Relaxed structures from a DFT study of the ligand transfer F* + HBr → Br* + HF, which hands Br to a top Hf atom (originally bonded to 6 F) on HfF4(100)

They can include metastable forms and reference structures, such as a clean host or a free molecule. Learned potentials proposed many of the starting structures, and made any amorphous part.

A slab (BrF128HHf32), relaxed in r2SCAN+rVV10 with the first 54 atoms held:
162
Lattice="12.5099 0 0 -3.1301 12.1119 0 0 0 30" pbc="T T F"
F 6.862 3.337 6
F -0.847 4.198 6.009
F -0.958 9.393 6
F 3.844 10.254 6.009
F 12.185 1.041 6.611
F 3.534 3.062 6.595
F 4.365 7.097 6.611
F 8.224 9.118 6.595
F 9.27 5.714 6.898
F 1.45 11.769 6.898
F 7.005 0.626 7.086
F -0.815 6.682 7.086
F 9.272 3.13 7.294
F 1.452 9.186 7.294
Hf 7.364 2.529 7.61
Hf 10.753 4.718 7.566
Hf -0.456 8.585 7.61
Hf 2.933 10.774 7.566
F 1.586 2.205 8.095
F 6.276 8.261 8.095
F 4.196 5.037 8.199
F 8.885 11.093 8.199
F 5.468 2.561 8.308
F 10.158 8.617 8.308
F 11.482 2.902 8.389
F 3.661 8.958 8.389
Hf -0.117 1.059 8.47
Hf 3.429 3.119 8.461
Hf 4.573 7.115 8.47
Hf 8.118 9.175 8.461
F 7.421 4.031 8.985
F -0.319 5.206 9.028
F -0.399 10.087 8.985
F 4.371 11.262 9.028
F 1.973 4.347 9.243
F 6.662 10.404 9.243
F 10.512 0.708 9.254
F 3.602 1.217 9.28
F 8.157 1.512 9.276
F 6.129 6.044 9.302
F 2.691 6.764 9.254
F 8.292 7.274 9.28
F 0.337 7.568 9.277
F -1.691 12.1 9.302
F 9.638 5.04 9.384
F 1.818 11.096 9.384
F 0.243 1.979 10.409
F 4.248 3.604 10.396
Hf 7.881 5.522 10.368
Hf 1.084 5.927 10.354
F 4.932 8.034 10.409
F 8.938 9.661 10.396
Hf 0.06 11.578 10.368
Hf 5.774 11.983 10.354
F 7.16 0.313 11.421
F 6.288 4.601 11.412
F 2.78 5.4 11.414
F -0.668 6.359 11.407
F -1.537 10.657 11.412
F 7.467 11.457 11.418
F 4.665 0.401 11.496
F 2.288 0.924 11.518
F 9.435 1.511 11.522
F 8.667 3.91 11.461
F 0.611 4.202 11.45
F 9.352 6.44 11.511
F 6.98 6.981 11.52
F 1.62 7.563 11.52
F 0.835 9.969 11.46
F 5.3 10.259 11.454
F 0.002 0.39 12.347
Hf 0.917 2.274 12.335
Hf 4.387 4.43 12.312
F 4.692 6.45 12.344
Hf 5.604 8.326 12.334
Hf 9.074 10.483 12.311
F 2.788 3.084 12.367
F 7.471 9.142 12.371
F 5.173 2.576 12.734
F 11.424 2.567 12.718
F 3.604 8.632 12.705
F 9.856 8.626 12.732
Hf 5.951 0.714 13.113
F 7.557 2.06 13.127
Hf 9.431 2.87 13.128
F 10.348 4.751 13.083
Hf 10.659 6.767 13.111
F -0.268 8.126 13.075
Hf 1.61 8.926 13.124
F 2.504 10.813 13.05
F 0.901 3.622 13.928
F 5.7 4.773 13.92
F -0.201 5.793 13.937
F 5.578 9.671 13.937
F -2.124 10.815 13.92
F 4.008 0.512 13.978
F 9.733 0.967 14.019
F 1.612 1.223 14.028
F 8.094 4.21 13.985
F 3.179 4.918 13.97
F 8.727 6.596 14.005
F 1.919 7.055 14.043
F 6.298 7.276 14.04
F 0.258 10.227 14.026
F 7.864 10.964 13.981
F 4.449 11.82 13.951
F 6.05 1.433 15.042
F -1.712 7.511 15.037
F 2.375 9.288 15.029
F 10.166 3.181 15.054
Hf 1.443 5.266 15.087
Hf 7.168 5.689 15.091
Hf 6.104 11.327 15.064
Hf -0.671 11.74 15.087
F 2.314 3.656 16.04
F 7.025 9.7 16.017
F 8.306 0.779 16.131
F 6.769 3.886 16.137
F -0.181 4.42 16.139
F -2.456 12.103 16.127
F 8.92 5.206 16.188
F 5.413 5.965 16.197
F 0.515 6.819 16.181
F -1.107 9.982 16.197
F 4.559 10.455 16.205
F 1.071 11.262 16.195
F 2.831 1.165 16.414
F 2.806 6.049 16.447
F 7.524 7.209 16.424
F 7.439 12.083 16.479
Hf 6.871 2.004 16.976
Hf 10.461 4.108 16.985
Hf -0.928 8.063 16.971
Hf 2.637 10.161 16.975
F 11.505 2.269 17.149
F 4.874 2.466 17.12
F 3.546 8.288 17.104
F 9.555 8.449 17.058
F 6.186 0.063 17.305
F 8.788 2.895 17.266
F 10.893 6.125 17.342
F 0.943 8.975 17.259
Hf 12.025 0.44 17.838
Hf 7.645 8.841 17.802
Hf 2.865 2.671 17.875
Hf 4.252 6.515 17.853
F 3.859 4.515 18.14
F 5.792 7.85 18.082
F 8.985 10.551 18.117
F 1.292 1.165 18.38
F 1.391 3.727 18.479
F 6.577 10.21 18.599
F 6.88 2.096 18.849
F -1.017 8.265 18.834
F 2.737 10.099 18.843
F 10.52 4.048 18.856
F 8.144 7.732 19.315
Br 6.363 5.229 19.444
F 3.336 6.866 19.448
F 11.137 0.704 19.461
F 3.616 2.02 19.472
H 7.273 6.374 19.54

A slab (BrF128HHf32), relaxed in r2SCAN+rVV10 with the first 54 atoms held:
162
Lattice="12.5099 0 0 -3.1301 12.1119 0 0 0 30" pbc="T T F"
F 6.862 3.337 6
F -0.847 4.198 6.009
F -0.958 9.393 6
F 3.844 10.254 6.009
F 12.185 1.041 6.611
F 3.534 3.062 6.595
F 4.365 7.097 6.611
F 8.224 9.118 6.595
F 9.27 5.714 6.898
F 1.45 11.769 6.898
F 7.005 0.626 7.086
F -0.815 6.682 7.086
F 9.272 3.13 7.294
F 1.452 9.186 7.294
Hf 7.364 2.529 7.61
Hf 10.753 4.718 7.566
Hf -0.456 8.585 7.61
Hf 2.933 10.774 7.566
F 1.586 2.205 8.095
F 6.276 8.261 8.095
F 4.196 5.037 8.199
F 8.885 11.093 8.199
F 5.468 2.561 8.308
F 10.158 8.617 8.308
F 11.482 2.902 8.389
F 3.661 8.958 8.389
Hf -0.117 1.059 8.47
Hf 3.429 3.119 8.461
Hf 4.573 7.115 8.47
Hf 8.118 9.175 8.461
F 7.421 4.031 8.985
F -0.319 5.206 9.028
F -0.399 10.087 8.985
F 4.371 11.262 9.028
F 1.973 4.347 9.243
F 6.662 10.404 9.243
F 10.512 0.708 9.254
F 3.602 1.217 9.28
F 8.157 1.512 9.276
F 6.129 6.044 9.302
F 2.691 6.764 9.254
F 8.292 7.274 9.28
F 0.337 7.568 9.277
F -1.691 12.1 9.302
F 9.638 5.04 9.384
F 1.818 11.096 9.384
F 0.243 1.979 10.409
F 4.248 3.604 10.396
Hf 7.881 5.522 10.368
Hf 1.084 5.927 10.354
F 4.932 8.034 10.409
F 8.938 9.661 10.396
Hf 0.06 11.578 10.368
Hf 5.774 11.983 10.354
F 7.158 0.314 11.417
F 6.288 4.599 11.413
F 2.781 5.4 11.413
F -0.67 6.359 11.405
F -1.536 10.658 11.411
F 7.469 11.458 11.413
F 4.666 0.403 11.494
F 2.289 0.925 11.517
F 9.432 1.511 11.524
F 8.669 3.912 11.464
F 0.61 4.203 11.451
F 9.351 6.438 11.513
F 6.979 6.98 11.521
F 1.619 7.562 11.522
F 0.835 9.971 11.463
F 5.299 10.261 11.451
F 0.004 0.391 12.346
Hf 0.916 2.274 12.335
Hf 4.386 4.431 12.314
F 4.693 6.449 12.344
Hf 5.604 8.327 12.333
Hf 9.074 10.484 12.31
F 2.786 3.085 12.367
F 7.47 9.142 12.368
F 5.169 2.576 12.744
F 11.422 2.569 12.72
F 3.603 8.63 12.702
F 9.855 8.626 12.73
F 2.507 10.811 13.047
Hf 5.953 0.71 13.106
F 7.551 2.064 13.125
Hf 9.428 2.871 13.131
F 10.346 4.753 13.096
Hf 10.659 6.769 13.11
F -0.268 8.128 13.073
Hf 1.612 8.924 13.127
F 0.898 3.618 13.93
F 5.696 4.779 13.925
F -0.194 5.793 13.926
F 5.573 9.674 13.929
F -2.121 10.813 13.919
F 4.015 0.509 13.98
F 9.728 0.971 14.02
F 1.617 1.22 14.026
F 8.089 4.214 13.989
F 3.174 4.919 13.971
F 8.724 6.6 14.01
F 1.919 7.058 14.048
F 6.294 7.281 14.044
F 0.264 10.224 14.034
F 7.865 10.974 13.968
F 4.45 11.824 13.95
F 6.056 1.429 15.046
F -1.709 7.507 15.033
F 2.382 9.289 15.031
F 10.15 3.179 15.066
Hf 1.436 5.268 15.088
Hf 7.166 5.699 15.094
Hf 6.11 11.322 15.067
Hf -0.67 11.738 15.087
F 2.308 3.655 16.039
F 7.031 9.711 15.995
F 8.302 0.779 16.135
F 6.761 3.881 16.133
F -0.192 4.419 16.134
F -2.456 12.103 16.125
F 8.904 5.201 16.201
F 5.414 5.962 16.209
F 0.507 6.815 16.181
F -1.098 9.989 16.204
F 4.545 10.464 16.197
F 1.091 11.276 16.197
F 2.821 1.159 16.413
F 7.514 7.214 16.436
F 2.8 6.051 16.451
F 7.445 12.104 16.464
Hf 6.857 2.002 16.952
Hf 10.452 4.107 16.991
Hf -0.937 8.063 16.976
F 9.556 8.451 17.048
Hf 2.639 10.159 16.98
F 4.854 2.45 17.069
F 3.563 8.289 17.113
F 11.502 2.276 17.16
F 0.948 8.973 17.248
F 8.766 2.886 17.284
F 10.887 6.12 17.342
F 6.201 0.076 17.357
Hf 12.023 0.437 17.835
Hf 7.638 8.837 17.831
Hf 2.861 2.671 17.865
Hf 4.243 6.506 17.859
F 3.887 4.5 18.121
F 5.797 7.804 18.147
F 8.977 10.558 18.112
F 1.29 1.179 18.378
F 1.409 3.746 18.483
F 6.525 10.243 18.509
F 6.769 2.262 18.839
F -0.994 8.255 18.838
F 2.73 10.091 18.849
F 10.506 4.04 18.86
F 3.302 6.828 19.444
F 8.199 7.949 19.4
F 11.136 0.69 19.461
F 3.65 2.039 19.456
H 6.197 3.93 19.472
Br 6.455 5.348 19.52

A slab (BrF128HHf32), relaxed in r2SCAN+rVV10 with the first 54 atoms held:
162
Lattice="12.5099 0 0 -3.1301 12.1119 0 0 0 30" pbc="T T F"
F 6.862 3.337 6
F -0.847 4.198 6.009
F -0.958 9.393 6
F 3.844 10.254 6.009
F 12.185 1.041 6.611
F 3.534 3.062 6.595
F 4.365 7.097 6.611
F 8.224 9.118 6.595
F 9.27 5.714 6.898
F 1.45 11.769 6.898
F 7.005 0.626 7.086
F -0.815 6.682 7.086
F 9.272 3.13 7.294
F 1.452 9.186 7.294
Hf 7.364 2.529 7.61
Hf 10.753 4.718 7.566
Hf -0.456 8.585 7.61
Hf 2.933 10.774 7.566
F 1.586 2.205 8.095
F 6.276 8.261 8.095
F 4.196 5.037 8.199
F 8.885 11.093 8.199
F 5.468 2.561 8.308
F 10.158 8.617 8.308
F 11.482 2.902 8.389
F 3.661 8.958 8.389
Hf -0.117 1.059 8.47
Hf 3.429 3.119 8.461
Hf 4.573 7.115 8.47
Hf 8.118 9.175 8.461
F 7.421 4.031 8.985
F -0.319 5.206 9.028
F -0.399 10.087 8.985
F 4.371 11.262 9.028
F 1.973 4.347 9.243
F 6.662 10.404 9.243
F 10.512 0.708 9.254
F 3.602 1.217 9.28
F 8.157 1.512 9.276
F 6.129 6.044 9.302
F 2.691 6.764 9.254
F 8.292 7.274 9.28
F 0.337 7.568 9.277
F -1.691 12.1 9.302
F 9.638 5.04 9.384
F 1.818 11.096 9.384
F 0.243 1.979 10.409
F 4.248 3.604 10.396
Hf 7.881 5.522 10.368
Hf 1.084 5.927 10.354
F 4.932 8.034 10.409
F 8.938 9.661 10.396
Hf 0.06 11.578 10.368
Hf 5.774 11.983 10.354
F 7.152 0.307 11.405
F 6.285 4.601 11.412
F 2.779 5.399 11.413
F -0.666 6.372 11.406
F -1.534 10.656 11.412
F 7.467 11.454 11.415
F 4.66 0.39 11.507
F 2.288 0.925 11.52
F 9.44 1.508 11.524
F 8.662 3.919 11.473
F 0.609 4.206 11.456
F 9.355 6.449 11.499
F 6.979 6.98 11.52
F 1.616 7.563 11.525
F 0.846 9.965 11.454
F 5.3 10.259 11.455
F -0.002 0.393 12.342
Hf 0.914 2.274 12.334
Hf 4.384 4.428 12.311
F 4.693 6.446 12.343
Hf 5.605 8.327 12.334
Hf 9.073 10.484 12.31
F 2.782 3.086 12.369
F 7.473 9.139 12.37
F 5.169 2.573 12.728
F 11.425 2.577 12.711
F 3.605 8.628 12.713
F 9.857 8.628 12.737
Hf 5.965 0.714 13.107
F 7.555 2.068 13.083
Hf 9.434 2.867 13.136
F 10.331 4.756 13.083
Hf 10.653 6.766 13.107
F -0.266 8.127 13.112
Hf 1.612 8.927 13.126
F 2.524 10.811 13.068
F 0.899 3.606 13.946
F 5.703 4.759 13.921
F -0.196 5.773 13.903
F 5.584 9.666 13.939
F -2.127 10.824 13.914
F 4.482 11.837 13.928
F 4.031 0.538 14.001
F 9.735 0.99 14.04
F 1.603 1.216 14.03
F 8.09 4.167 14.042
F 3.178 4.92 13.972
F 8.693 6.573 13.976
F 1.925 7.049 14.035
F 6.285 7.273 14.037
F 0.272 10.271 13.977
F 7.862 10.97 13.975
F 6.098 1.453 15.031
F -1.747 7.454 15.035
F 10.203 3.208 15.054
Hf 1.425 5.274 15.075
Hf 7.155 5.687 15.085
F 2.348 9.271 15.05
Hf 6.114 11.319 15.078
Hf -0.663 11.743 15.074
F 2.341 3.693 16.052
F 0.475 6.834 16.138
F 7.004 9.736 16.063
F -1.058 9.941 16.112
F 8.311 0.763 16.163
F 6.756 3.935 16.206
F -0.175 4.443 16.164
F 8.923 5.233 16.196
F 5.368 5.996 16.164
F 4.508 10.482 16.158
F 1.066 11.268 16.208
F -2.423 12.033 16.175
F 2.817 1.179 16.394
F 7.487 7.217 16.411
F 10.591 0.023 16.45
F 2.746 6.091 16.468
Hf 6.883 2.015 16.973
F 4.874 2.449 17.047
Hf 10.463 4.128 16.99
Hf -0.963 8.078 16.977
F 9.525 8.502 16.967
Hf 2.627 10.174 16.987
F 3.682 8.341 17.139
F 11.513 2.288 17.156
F 8.801 2.901 17.243
F 6.178 0.08 17.338
F 0.972 8.94 17.27
F 10.874 6.158 17.395
Hf 12.025 0.448 17.833
Hf 4.2 6.513 17.827
Hf 2.927 2.673 17.863
Hf 7.627 8.735 17.867
F 8.791 10.562 18.145
F 4.07 4.523 18.162
F 5.951 7.337 18.346
F 1.277 1.249 18.352
F 1.563 3.826 18.51
F 6.303 9.919 18.566
F 6.849 2.209 18.834
F -1.118 8.557 18.781
F 10.527 4.044 18.86
F 2.726 10.092 18.854
F 3.664 1.931 19.424
F 8.381 7.934 19.388
F 11.133 0.725 19.453
F 3.352 6.828 19.475
Br 0.152 6.024 20.367
H 1.322 6.793 20.61

A slab (BrF127Hf32), relaxed in r2SCAN+rVV10 with the first 54 atoms held:
160
Lattice="12.5099 0 0 -3.1301 12.1119 0 0 0 30" pbc="T T F"
F 6.862 3.337 6
F -0.847 4.198 6.009
F -0.958 9.393 6
F 3.844 10.254 6.009
F 12.185 1.041 6.611
F 3.534 3.062 6.595
F 4.365 7.097 6.611
F 8.224 9.118 6.595
F 9.27 5.714 6.898
F 1.45 11.769 6.898
F 7.005 0.626 7.086
F -0.815 6.682 7.086
F 9.272 3.13 7.294
F 1.452 9.186 7.294
Hf 7.364 2.529 7.61
Hf 10.753 4.718 7.566
Hf -0.456 8.585 7.61
Hf 2.933 10.774 7.566
F 1.586 2.205 8.095
F 6.276 8.261 8.095
F 4.196 5.037 8.199
F 8.885 11.093 8.199
F 5.468 2.561 8.308
F 10.158 8.617 8.308
F 11.482 2.902 8.389
F 3.661 8.958 8.389
Hf -0.117 1.059 8.47
Hf 3.429 3.119 8.461
Hf 4.573 7.115 8.47
Hf 8.118 9.175 8.461
F 7.421 4.031 8.985
F -0.319 5.206 9.028
F -0.399 10.087 8.985
F 4.371 11.262 9.028
F 1.973 4.347 9.243
F 6.662 10.404 9.243
F 10.512 0.708 9.254
F 3.602 1.217 9.28
F 8.157 1.512 9.276
F 6.129 6.044 9.302
F 2.691 6.764 9.254
F 8.292 7.274 9.28
F 0.337 7.568 9.277
F -1.691 12.1 9.302
F 9.638 5.04 9.384
F 1.818 11.096 9.384
F 0.243 1.979 10.409
F 4.248 3.604 10.396
Hf 7.881 5.522 10.368
Hf 1.084 5.927 10.354
F 4.932 8.034 10.409
F 8.938 9.661 10.396
Hf 0.06 11.578 10.368
Hf 5.774 11.983 10.354
F 7.153 0.309 11.405
F 6.285 4.602 11.413
F 2.78 5.401 11.414
F -0.666 6.364 11.41
F -1.535 10.656 11.411
F 7.469 11.456 11.415
F 4.663 0.394 11.501
F 2.288 0.922 11.52
F 9.437 1.51 11.522
F 8.66 3.917 11.469
F 0.612 4.204 11.455
F 9.353 6.449 11.504
F 6.978 6.98 11.52
F 1.618 7.567 11.519
F 0.841 9.971 11.465
F 5.301 10.26 11.455
F 0.001 0.391 12.345
Hf 0.914 2.272 12.334
Hf 4.385 4.428 12.311
F 4.692 6.447 12.346
Hf 5.605 8.328 12.334
Hf 9.076 10.484 12.31
F 2.783 3.083 12.366
F 7.473 9.141 12.367
F 5.168 2.573 12.732
F 11.424 2.577 12.707
F 3.605 8.631 12.708
F 9.855 8.628 12.737
Hf 5.963 0.712 13.106
F 7.555 2.068 13.092
Hf 9.432 2.87 13.132
F 10.33 4.756 13.078
Hf 10.651 6.768 13.112
F -0.267 8.123 13.096
Hf 1.612 8.924 13.127
F 2.514 10.811 13.071
F 0.897 3.608 13.939
F 5.699 4.764 13.926
F -0.211 5.775 13.924
F 5.591 9.666 13.939
F -2.117 10.818 13.919
F 4.484 11.833 13.918
F 4.017 0.523 13.986
F 9.744 0.987 14.029
F 1.603 1.217 14.035
F 8.087 4.179 14.034
F 3.176 4.912 13.97
F 8.703 6.578 13.993
F 1.917 7.041 14.026
F 6.292 7.275 14.037
F 0.27 10.237 14.021
F 7.872 10.97 13.975
F 6.082 1.44 15.028
F 10.195 3.208 15.048
F -1.738 7.488 15.039
F 2.375 9.263 15.04
Hf 1.428 5.266 15.072
Hf 7.15 5.691 15.094
Hf 6.121 11.324 15.071
Hf -0.662 11.743 15.085
F 8.309 0.78 16.134
F 2.331 3.683 16.054
F 0.49 6.828 16.146
F 7.026 9.742 16.059
F 6.741 3.929 16.196
F -0.166 4.428 16.162
F 8.906 5.226 16.205
F 5.37 6.013 16.177
F -1.068 9.973 16.186
F 4.53 10.491 16.156
F 1.09 11.278 16.195
F -2.437 12.05 16.168
F 2.814 1.171 16.407
F 2.77 6.087 16.436
F 7.499 7.228 16.42
F 10.577 0.029 16.46
Hf 6.881 2.014 16.969
F 4.869 2.422 17.05
Hf 10.46 4.123 16.982
Hf -0.934 8.068 16.979
Hf 2.647 10.177 16.972
F 11.509 2.285 17.143
F 3.711 8.345 17.107
F 9.561 8.485 17.066
F 8.795 2.901 17.243
F 0.984 8.956 17.244
F 6.199 0.079 17.335
F 10.889 6.134 17.354
Hf 12.023 0.457 17.832
Hf 4.179 6.519 17.839
Hf 2.929 2.684 17.868
Hf 7.612 8.741 17.877
F 4.103 4.514 18.112
F 8.776 10.57 18.146
F 1.268 1.277 18.347
F 5.934 7.332 18.36
F 1.59 3.865 18.539
F 6.273 9.924 18.544
F 6.845 2.212 18.829
F 10.537 4.035 18.849
F -0.965 8.278 18.839
F 2.734 10.107 18.839
F 3.651 1.942 19.434
F 8.331 7.986 19.438
F 11.157 0.736 19.466
Br 2.885 6.88 19.893

A slab (BrF128HHf32), relaxed in r2SCAN+rVV10 with the first 54 atoms held:
162
Lattice="12.5099 0 0 -3.1301 12.1119 0 0 0 30" pbc="T T F"
F 6.862 3.337 6
F -0.847 4.198 6.009
F -0.958 9.393 6
F 3.844 10.254 6.009
F 12.185 1.041 6.611
F 3.534 3.062 6.595
F 4.365 7.097 6.611
F 8.224 9.118 6.595
F 9.27 5.714 6.898
F 1.45 11.769 6.898
F 7.005 0.626 7.086
F -0.815 6.682 7.086
F 9.272 3.13 7.294
F 1.452 9.186 7.294
Hf 7.364 2.529 7.61
Hf 10.753 4.718 7.566
Hf -0.456 8.585 7.61
Hf 2.933 10.774 7.566
F 1.586 2.205 8.095
F 6.276 8.261 8.095
F 4.196 5.037 8.199
F 8.885 11.093 8.199
F 5.468 2.561 8.308
F 10.158 8.617 8.308
F 11.482 2.902 8.389
F 3.661 8.958 8.389
Hf -0.117 1.059 8.47
Hf 3.429 3.119 8.461
Hf 4.573 7.115 8.47
Hf 8.118 9.175 8.461
F 7.421 4.031 8.985
F -0.319 5.206 9.028
F -0.399 10.087 8.985
F 4.371 11.262 9.028
F 1.973 4.347 9.243
F 6.662 10.404 9.243
F 10.512 0.708 9.254
F 3.602 1.217 9.28
F 8.157 1.512 9.276
F 6.129 6.044 9.302
F 2.691 6.764 9.254
F 8.292 7.274 9.28
F 0.337 7.568 9.277
F -1.691 12.1 9.302
F 9.638 5.04 9.384
F 1.818 11.096 9.384
F 0.243 1.979 10.409
F 4.248 3.604 10.396
Hf 7.881 5.522 10.368
Hf 1.084 5.927 10.354
F 4.932 8.034 10.409
F 8.938 9.661 10.396
Hf 0.06 11.578 10.368
Hf 5.774 11.983 10.354
F 7.154 0.309 11.406
F 0.604 4.2 11.444
F 6.29 4.601 11.408
F 2.769 5.396 11.42
F -0.657 6.368 11.42
F -1.542 10.655 11.413
F 7.461 11.456 11.436
F 4.66 0.396 11.499
F 2.283 0.917 11.52
F 9.438 1.515 11.511
F 8.664 3.915 11.468
F 9.362 6.443 11.504
F 6.981 6.986 11.505
F 1.626 7.573 11.514
F 0.835 9.97 11.461
F 5.299 10.263 11.472
Hf 0.917 2.273 12.333
Hf 4.387 4.428 12.307
F 4.685 6.446 12.322
Hf 5.605 8.325 12.332
Hf 9.074 10.479 12.317
F -0.005 0.386 12.361
F 2.787 3.079 12.356
F 7.472 9.142 12.363
F 5.173 2.571 12.723
F 11.425 2.563 12.712
F 3.616 8.638 12.736
F 9.857 8.625 12.742
Hf 5.957 0.714 13.105
F 7.56 2.059 13.097
Hf 9.436 2.869 13.124
F 10.353 4.747 13.071
Hf 10.659 6.764 13.122
F -0.266 8.124 13.107
Hf 1.609 8.923 13.125
F 2.507 10.813 13.063
F 0.898 3.627 13.915
F 5.709 4.761 13.907
F -2.127 10.813 13.922
F 4.476 11.814 13.918
F 4.022 0.524 13.993
F 9.734 0.962 14.004
F 1.62 1.223 14.026
F 8.103 4.177 14.025
F 3.194 4.898 13.971
F -0.212 5.797 13.958
F 8.728 6.566 13.972
F 1.932 7.033 14.015
F 6.299 7.255 13.986
F 5.627 9.642 13.992
F 0.251 10.247 14.003
F 7.864 10.906 14.039
F 6.083 1.442 15.023
F 10.193 3.191 15.045
F 2.317 9.271 15.037
Hf 1.456 5.262 15.085
Hf 7.163 5.692 15.077
F -1.74 7.507 15.071
Hf 6.097 11.34 15.07
Hf -0.666 11.741 15.085
F 2.299 3.634 16.026
F 8.291 0.762 16.147
F -0.168 4.444 16.138
F 5.406 6.042 16.145
F -2.445 12.088 16.115
F 6.742 3.931 16.179
F 8.903 5.244 16.213
F 0.553 6.85 16.166
F 7.533 7.321 16.245
F -1.117 9.949 16.196
F 4.489 10.471 16.154
F 1.057 11.26 16.201
F 10.599 0.103 16.375
F 2.815 1.157 16.425
F 2.821 6.021 16.44
F 6.888 9.844 16.356
Hf 6.862 2.024 16.976
Hf 10.46 4.127 16.974
Hf -0.882 8.047 16.993
Hf 2.626 10.166 16.983
F 4.866 2.44 17.07
F 3.491 8.275 17.076
F 11.547 2.323 17.152
F 8.793 2.898 17.218
F 6.171 0.086 17.317
F -1.577 6.115 17.344
F 9.596 8.371 17.253
F 0.944 9.001 17.31
Hf 12.024 0.475 17.788
Hf 4.273 6.52 17.845
Hf 2.889 2.687 17.873
Hf 7.689 8.714 17.879
F 5.731 8.015 17.958
F 8.836 10.577 17.973
F 3.919 4.501 18.083
F 1.269 1.184 18.388
F 1.435 3.756 18.497
F 6.873 2.183 18.839
F 10.494 4.042 18.842
F 6.019 5.672 18.767
F 7.946 6.924 18.817
F 2.81 10.13 18.846
H 6.927 6.219 18.86
F -0.916 8.188 18.866
F 10.998 0.63 19.347
F 3.621 1.963 19.445
F 7.217 9.444 19.546
Br 3.09 6.94 19.962

A slab (BrF128HHf32), relaxed in r2SCAN+rVV10 with the first 54 atoms held:
162
Lattice="12.5099 0 0 -3.1301 12.1119 0 0 0 30" pbc="T T F"
F 6.862 3.337 6
F -0.847 4.198 6.009
F -0.958 9.393 6
F 3.844 10.254 6.009
F 12.185 1.041 6.611
F 3.534 3.062 6.595
F 4.365 7.097 6.611
F 8.224 9.118 6.595
F 9.27 5.714 6.898
F 1.45 11.769 6.898
F 7.005 0.626 7.086
F -0.815 6.682 7.086
F 9.272 3.13 7.294
F 1.452 9.186 7.294
Hf 7.364 2.529 7.61
Hf 10.753 4.718 7.566
Hf -0.456 8.585 7.61
Hf 2.933 10.774 7.566
F 1.586 2.205 8.095
F 6.276 8.261 8.095
F 4.196 5.037 8.199
F 8.885 11.093 8.199
F 5.468 2.561 8.308
F 10.158 8.617 8.308
F 11.482 2.902 8.389
F 3.661 8.958 8.389
Hf -0.117 1.059 8.47
Hf 3.429 3.119 8.461
Hf 4.573 7.115 8.47
Hf 8.118 9.175 8.461
F 7.421 4.031 8.985
F -0.319 5.206 9.028
F -0.399 10.087 8.985
F 4.371 11.262 9.028
F 1.973 4.347 9.243
F 6.662 10.404 9.243
F 10.512 0.708 9.254
F 3.602 1.217 9.28
F 8.157 1.512 9.276
F 6.129 6.044 9.302
F 2.691 6.764 9.254
F 8.292 7.274 9.28
F 0.337 7.568 9.277
F -1.691 12.1 9.302
F 9.638 5.04 9.384
F 1.818 11.096 9.384
F 0.243 1.979 10.409
F 4.248 3.604 10.396
Hf 7.881 5.522 10.368
Hf 1.084 5.927 10.354
F 4.932 8.034 10.409
F 8.938 9.661 10.396
Hf 0.06 11.578 10.368
Hf 5.774 11.983 10.354
F 7.154 0.318 11.416
F 6.288 4.597 11.408
F 2.779 5.4 11.414
F -0.671 6.356 11.401
F -1.54 10.66 11.409
F 7.47 11.46 11.414
F 4.667 0.408 11.494
F 2.29 0.924 11.517
F 9.428 1.511 11.52
F 8.675 3.908 11.454
F 0.61 4.201 11.451
F 9.348 6.431 11.521
F 6.978 6.982 11.517
F 1.621 7.561 11.527
F 0.831 9.98 11.477
F 5.296 10.265 11.452
Hf 0.916 2.273 12.339
Hf 4.383 4.433 12.312
F 4.688 6.454 12.341
Hf 5.602 8.332 12.329
Hf 9.074 10.483 12.312
F 0.005 0.389 12.355
F 2.785 3.084 12.366
F 7.466 9.147 12.363
F 11.42 2.566 12.72
F 3.604 8.634 12.699
F 9.853 8.623 12.724
F 5.164 2.575 12.753
Hf 5.951 0.709 13.102
F 7.549 2.067 13.131
Hf 9.426 2.872 13.125
F 10.358 4.751 13.1
Hf 10.669 6.77 13.11
F -0.266 8.134 13.054
Hf 1.619 8.92 13.141
F 2.501 10.811 13.051
F 0.894 3.617 13.93
F 8.09 4.24 13.95
F 5.695 4.791 13.901
F -0.184 5.801 13.929
F 5.569 9.675 13.936
F -2.106 10.798 13.918
F 4.442 11.822 13.943
F 4.019 0.495 13.992
F 9.73 0.963 14.005
F 1.624 1.211 14.028
F 3.17 4.914 13.976
F 8.748 6.61 14.027
F 6.313 7.291 14.023
F 7.868 10.966 13.976
F 1.919 7.062 14.064
F 0.278 10.197 14.083
F -1.682 7.532 15.026
F 2.416 9.287 15.043
F 6.062 1.439 15.052
F 10.116 3.169 15.066
Hf 1.437 5.263 15.103
Hf 7.166 5.709 15.072
Hf 6.104 11.328 15.068
Hf -0.673 11.725 15.097
F 2.274 3.634 16.046
F 7.014 9.725 16.018
F 8.273 0.81 16.104
F 6.73 3.872 16.053
F -0.215 4.416 16.125
F 5.388 5.993 16.144
F -2.488 12.088 16.11
F 8.869 5.171 16.213
F 0.507 6.797 16.206
F 4.532 10.503 16.219
F 1.15 11.299 16.216
F -1.077 10.01 16.25
F 2.775 1.121 16.43
F 7.519 7.213 16.417
F 10.539 0.007 16.472
F 2.812 6.046 16.459
Hf 6.812 2.032 16.933
F 4.797 2.381 16.991
Hf 10.436 4.094 16.992
Hf -0.937 8.056 16.984
F 9.563 8.457 17.041
Hf 2.653 10.146 17.01
F 11.5 2.274 17.147
F 3.601 8.281 17.163
F 0.965 8.964 17.238
F 8.745 2.856 17.301
F 10.86 6.115 17.324
F 6.249 0.146 17.489
Hf 12 0.425 17.831
Hf 2.83 2.637 17.871
Hf 4.29 6.444 17.865
Hf 7.631 8.802 17.851
F 3.866 4.435 18.063
F 8.946 10.555 18.118
F 5.838 7.728 18.173
F 1.264 1.146 18.398
F 1.384 3.707 18.51
F 6.496 10.185 18.54
F 6.587 2.958 18.671
F 6.067 5.318 18.704
H 6.211 4.334 18.755
F -0.975 8.23 18.846
F 10.5 4.03 18.859
F 2.691 10.123 18.879
F 11.063 0.706 19.426
F 3.656 1.959 19.422
F 8.275 7.958 19.402
Br 3.118 6.824 19.996
